According to LDA, polar orthorhombic (Pca21) ZrO2 with Y on 6.25% of the cation sites and Nb on 6.25% of the cation sites ((001) film at -2% biaxial strain, one quasi-random Zr28Y2Nb2O64 cell, uniform polarization reversal through the tetragonal structure) (remark: the same calculation in r2SCAN+rVV10 missed its lab check; real films switch at far lower fields) has an intrinsic coercive field from the maximum slope of the switching path, forward of 8.9 MV/cm and an E<sub>c</sub>,int from the path's maximum slope, backward direction of 9.3 MV/cm. According to r2SCAN, polar orthorhombic (Pca21) Hf0.5Zr0.5O2 with Y on 12.5% of the cation sites, Ce on 6.25% of the cation sites and compensating vacancies on 3.12% of the O sites (stress-free, one quasi-random Hf13Zr13Y4Ce2O62 cell, uniform polarization reversal with oxygen crossing the cation planes, through Pbcm) (remark: the same calculation in r2SCAN+rVV10 missed its lab check; the polar phase is strongly distorted; a more distorted form of the stress-free polar phase is lower; real films switch at far lower fields) has an intrinsic coercive field from the maximum slope of the switching path, forward of 28.2 MV/cm and an E<sub>c</sub>,int from the path's maximum slope, backward direction of 21.4 MV/cm. According to PBEsol, polar orthorhombic HfO<sub>2</sub> (space group Pca2₁) ((001) film, biaxial strain ε = -3%, uniform switching, tetragonal pathway) (remark: the same calculation in r2SCAN+rVV10 missed its lab check; real films switch at far lower fields) has an intrinsic coercive field from the maximum slope of the switching path, forward of 20.5 MV/cm and an E<sub>c</sub>,int from the path's maximum slope, backward direction of 20.0 MV/cm. According to r²SCAN+rVV10, Na-Al co-doped wurtzite ZnO with 16.7% Na and 16.7% Al on the cation sites (σ = 0, Zn<sub>32</sub>Na<sub>8</sub>Al<sub>8</sub>O<sub>48</sub> SQS (one configuration), homogeneous P reversal, wurtzite → h-BN-like → inverted wurtzite) (remark: this method missed its lab check; real films switch at far lower fields) has an intrinsic coercive field from the maximum slope of the switching path, forward of 15.0 MV/cm and an E<sub>c</sub>,int from the path's maximum slope, backward direction of 15.8 MV/cm. According to r²SCAN+rVV10, Ni-doped polar orthorhombic ZrO<sub>2</sub> (Pca2₁) with Ni on 9.38% of cation sites and charge-compensating vacancies on 4.69% of O sites (σ = 0, Zr<sub>29</sub>Ni<sub>3</sub>O<sub>61</sub> SQS (one configuration), homogeneous P reversal through P4_2/nmc) (remark: this method missed its lab check; probably an upper bound; real films switch at far lower fields) has an intrinsic coercive field from the maximum slope of the switching path, forward of 5.6 MV/cm and an E<sub>c</sub>,int from the path's maximum slope, backward direction of 3.5 MV/cm. According to r²SCAN+rVV10, Mg-doped polar orthorhombic HfO<sub>2</sub> (Pca2₁) with Mg on 3.12% of cation sites and charge-compensating vacancies on 1.56% of O sites ((001) epitaxial film, biaxial strain of +1%, alloy modelled by one Hf<sub>31</sub>MgO<sub>63</sub> SQS, spatially uniform switching where the spacer layers turn polar and the polar layers turn into spacers) (remark: this method missed its lab check; real films switch at far lower fields) has an intrinsic coercive field from the maximum slope of the switching path, forward of 25.6 MV/cm and an E<sub>c</sub>,int from the path's maximum slope, backward direction of 28.4 MV/cm. At the PBEsol level, Ca-doped polar orthorhombic ZrO<sub>2</sub> (Pca2₁) with Ca on 3.12% of cation sites and charge-compensating vacancies on 1.56% of O sites (all stresses relaxed to zero, one SQS model Zr<sub>31</sub>CaO<sub>63</sub>, homogeneous (not domain-wall) switching with polar and spacer layers swapped) (remark: the same calculation in r2SCAN+rVV10 missed its lab check; real films switch at far lower fields) shows an intrinsic coercive field from the maximum slope of the switching path, forward of 7.8 MV/cm and an E<sub>c</sub>,int from the path's maximum slope, backward direction of 7.1 MV/cm. At the LDA level, wurtzite GaN with 50% Sc on the cation sublattice (Ga<sub>24</sub>Sc<sub>24</sub>N<sub>48</sub> SQS (one configuration), (0001) film strained biaxially by +2%, homogeneous +P to -P or reverse switching through the layered hexagonal structure) (remark: the same calculation in r2SCAN+rVV10 missed its lab check; real films switch at far lower fields) shows an intrinsic coercive field from the maximum slope of the switching path, forward of 8.7 MV/cm and an E<sub>c</sub>,int from the path's maximum slope, backward direction of 8.6 MV/cm. According to r2SCAN, titanium-doped Hf<sub>0.5</sub>Zr<sub>0.5</sub>O<sub>2</sub> in the polar Pca2_1 phase, Ti on 6.25% of cation sites ((111)-oriented film at -1% epitaxial strain, biaxial, one Hf<sub>15</sub>Zr<sub>15</sub>Ti<sub>2</sub>O<sub>64</sub> special quasirandom structure, uniform switching through the t-phase) (remark: the same calculation in r2SCAN+rVV10 missed its lab check; real films switch at far lower fields) has an intrinsic coercive field from the maximum slope of the switching path, forward of 12.0 MV/cm and an E<sub>c</sub>,int from the path's maximum slope, backward direction of 11.0 MV/cm. At the r²SCAN+rVV10 level, polar orthorhombic (Pca21) ZrO2 with Lu on 12.5% of the cation sites and Nb on 12.5% of the cation sites (stress-free, one quasi-random Zr24Lu4Nb4O64 cell, uniform polarization reversal through the tetragonal structure) (remark: this method missed its lab check; real films switch at far lower fields) shows an intrinsic coercive field from the maximum slope of the switching path, forward of 8.2 MV/cm and an E<sub>c</sub>,int from the path's maximum slope, backward direction of 9.3 MV/cm. According to r2SCAN, polar orthorhombic (Pca21) HfO2 with Ce on 12.5% of the cation sites, with the dopants filling adjacent cation planes in turn, normal to the polar phase's b axis (stress-free, Hf28Ce4O64 cell, uniform polarization reversal with oxygen crossing the cation planes, through Pbcm) (remark: the same calculation in r2SCAN+rVV10 missed its lab check; real films switch at far lower fields) has an intrinsic coercive field from the maximum slope of the switching path, forward of 16.6 MV/cm and an E<sub>c</sub>,int from the path's maximum slope, backward direction of 16.7 MV/cm. At the r2SCAN level, polar Pca2₁ Hf<sub>0.5</sub>Zr<sub>0.5</sub>O<sub>2</sub> with cation-site fractions of 6.25% La and 6.25% Ta (all stresses relaxed to zero, one SQS model Hf<sub>14</sub>Zr<sub>14</sub>La<sub>2</sub>Ta<sub>2</sub>O<sub>64</sub>, homogeneous (not domain-wall) switching with polar and spacer layers swapped) (remark: the same calculation in r2SCAN+rVV10 missed its lab check; another path to the same state is lower; real films switch at far lower fields) shows an intrinsic coercive field from the maximum slope of the switching path, forward of 8.5 MV/cm and an E<sub>c</sub>,int from the path's maximum slope, backward direction of 9.9 MV/cm. According to r²SCAN+rVV10, w-AlN with Zn at 18.8% of the metal sites and charge-balancing vacancies at 6.25% of the N sites (σ = 0, Al<sub>39</sub>Zn<sub>9</sub>N<sub>45</sub> SQS (one configuration), homogeneous P reversal, wurtzite → h-BN-like → inverted wurtzite) (remark: this method missed its lab check; real films switch at far lower fields) has an intrinsic coercive field from the maximum slope of the switching path, forward of 28.3 MV/cm and an E<sub>c</sub>,int from the path's maximum slope, backward direction of 26.2 MV/cm. At the r²SCAN+rVV10 level, wurtzite AlN with Gd on 8.33% of the cation sites ((0001) film at -3% biaxial strain, one quasi-random Al44Gd4N48 cell, uniform polarization reversal through the layered hexagonal structure) (remark: this method missed its lab check; real films switch at far lower fields) shows an intrinsic coercive field from the maximum slope of the switching path, forward of 60.3 MV/cm and an E<sub>c</sub>,int from the path's maximum slope, backward direction of 60.9 MV/cm. At the r2SCAN level, Pca2₁ ZrO<sub>2</sub> with 12.5% Y on cation sites and 6.25% F on anion sites (σ = 0, Zr<sub>28</sub>Y<sub>4</sub>O<sub>60</sub>F<sub>4</sub> SQS (one configuration), homogeneous P reversal through P4_2/nmc) (remark: the same calculation in r2SCAN+rVV10 missed its lab check; the tetragonal structure is distorted; real films switch at far lower fields) shows an intrinsic coercive field from the maximum slope of the switching path, forward of 13.4 MV/cm and an E<sub>c</sub>,int from the path's maximum slope, backward direction of 8.5 MV/cm. According to r²SCAN+rVV10, wurtzite Al<sub>0.83</sub>Sc<sub>0.17</sub>N with 2.08% Lu on the cation sublattice (σ = 0, Al<sub>39</sub>Sc<sub>8</sub>LuN<sub>48</sub> SQS (one configuration), homogeneous P reversal, wurtzite → h-BN-like → inverted wurtzite) (remark: this method missed its lab check; real films switch at far lower fields) has an intrinsic coercive field from the maximum slope of the switching path, forward of 20.7 MV/cm and an E<sub>c</sub>,int from the path's maximum slope, backward direction of 20.9 MV/cm.